| Compound | Symmetry | Case | Theory | V/N [Å³/atom] |
|---|---|---|---|---|
| CdPtIr₅La₂ | Cm, #8 | pressure: 10 GPa | r²SCAN | 18 |
| Cd4SnTe5 | I4/mmm | - | GGA-PBEsol | 28 |